Simulation summary

transition-state theory on rev-vdW-DF2//r2SCAN+rVV10 gives the reaction MoO2Cl2 → MoOCl2* + O* at a full inhibitor layer of butanal (bound by butanal → C4H7O* + ½ H2; 4.0 per nm²) on bare W(110) (1.48 nm² cell, gas at 10 Pa) (remark: not checked against measurements; the inhibitors move aside, over an unknown barrier; with estimated vibrations) a base-10 logarithm of the reverse rate coefficient in s⁻¹ at 400 °C of 9.4 and a log10 of forward reaction events per site per second at 400 °C, disregarding the reverse reaction of 4.2.
transition-state theory on rev-vdW-DF2//r2SCAN+rVV10 predicts that the reaction C3H7Cl2Si* → C3H7* + Cl2Si* at a full inhibitor layer of trichloro(propyl)silane (bound by Si(nPr)Cl3 → SiC3H7Cl2* + Cl*; 2.0 per nm²) on bare Cu(111) (1.48 nm² cell) (remark: r2SCAN+rVV10 missed its lab check on layers' densities and losses; an unconfirmed saddle; the products may lie far above their lowest places; with estimated vibrations) has a base-10 logarithm of the reverse rate coefficient in s⁻¹ at 250 °C of 12.8.
transition-state theory on r2SCAN+rVV10 gives the reaction Ru(tmm)(CO)3 → Ru(tmm)(CO)2* + CO* (Ru(tmm)(CO)3 = tricarbonyl(trimethylenemethane)ruthenium) at a full inhibitor layer of 2,2,6,6-tetramethyl-3,5-heptanedione (enol) (bound by Hthd → C11H19O2* + ½ H2; 1.9 per nm²), less one molecule per cell, on bare ruthenium(0001) (supercell area 1.57 nm², p_gas = 10 Pa) (remark: not checked against measurements; the inhibitors move aside, over an unknown barrier; with estimated vibrations) a base-10 logarithm of the reverse rate coefficient in s⁻¹ at 250 °C of 10.1 and a base-10 logarithm of the reactive sticking coefficient, 250 °C of 0.0.
transition-state theory on HSE06-D3(BJ)//r2SCAN+rVV10 gives the reaction [C4H7O2]* + MoCl5 → Cl* + [C4H7O2]MoCl4* at a full inhibitor layer of butanoic acid (bound by nPrCOOH + OH* → C4H7O2* + H2O; 4.5 per nm²) on a-Al₂O₃ with an OH site density of 7.2 sites/nm² (supercell area 1.11 nm², p_gas = 10 Pa) (remark: not checked against measurements; from a constrained structure, not a true saddle; in the adsorbed product the ligand only bridges to the surface; one patch of a glass that a learned potential made; the constraint may raise the top; the slab has a lower form; with estimated vibrations) a base-10 logarithm of the reverse rate coefficient in s⁻¹ at 400 °C of 5.1.
transition-state theory on rev-vdW-DF2//r2SCAN+rVV10 gives the reaction [CH3O]* + Ru(dmbd)(CO)3 → [CH3O]Ru(dmbd)(CO)2* + CO (Ru(dmbd)(CO)3 = tricarbonyl(2,3-dimethylbutadiene)ruthenium) at a full inhibitor layer of trimethoxy(propyl)silane (bound by Si(nPr)(OMe)3 → SiC5H13O2* + CH3O*; 1.7 per nm²) on clean TiN (100) facet (supercell area 1.78 nm², p_gas = 10 Pa) (remark: not checked against measurements; with estimated vibrations) a base-10 logarithm of the reverse rate coefficient in s⁻¹ at 250 °C of 4.7 and a base-10 logarithm of the reactive sticking coefficient, 250 °C of -27.6.
transition-state theory on optB88-vdW//r2SCAN+rVV10 predicts that the reaction Mo(CO)6 → Mo(CO)5* + CO* at a full inhibitor layer of (dimethylamino)trimethylsilane (bound by SiMe3(NMe2) → SiC5H14N* + ½ H2; 2.0 per nm²) on bare molybdenum(110) (supercell area 1.54 nm², p_gas = 10 Pa) (remark: not checked against measurements; from a constrained structure, not a true saddle; the inhibitors move aside, over an unknown barrier; the rate leaves out the wait in a deeper state, so may be far too fast; the top may be a constrained point on the way into the layer; with estimated vibrations) has a base-10 logarithm of the reverse rate coefficient in s⁻¹ at 250 °C of -22.7 and a base-10 logarithm of the reactive sticking coefficient, 250 °C of -9.7.
transition-state theory on r2SCAN+rVV10 gives the reaction Mo(PhEt)(PhEt·H)* + H2 → MoH(PhEt)(PhEt·H)* + H* (with that H on an atom that held the fragment) on amorphous SiO2 with 4.1 OH per nm², carrying the product of O-H* + Mo(PhEt)2 → O-Mo(PhEt)(PhEt·H)* (supercell area 1.45 nm², p_gas = 10 Pa) (remark: not checked against measurements; a lower path may exist; a product has no bond to the surface, and might desorb; a structure isn't fully relaxed; one patch of a glass that a learned potential made; other bonds change too; the precursor's own reaction is doubtful; the saddle covers only part of the step; the slab has a lower form) a base-10 logarithm of the reverse rate coefficient in s⁻¹ at 250 °C of 3.6.
transition-state theory on optB88-vdW//r2SCAN+rVV10 gives the reaction O-H* + Hf(NMe2)4 → O-Hf(NMe2)3* + HNMe2 (Hf(NMe2)4 = tetrakis(dimethylamido)hafnium) at a full inhibitor layer of methanethiol (bound by MeSH + OH* → CH3S* + H2O; 3.3 per nm²) on amorphous HfO2 with 6.7 OH per nm² (1.19 nm² cell, gas at 10 Pa) (remark: not checked against measurements; from a constrained structure, not a true saddle; one patch of a glass that a learned potential made; with estimated vibrations) a base-10 logarithm of the reverse rate coefficient in s⁻¹ at 250 °C of 12.4 and a base-10 logarithm of the reactive sticking coefficient, 250 °C of 0.0.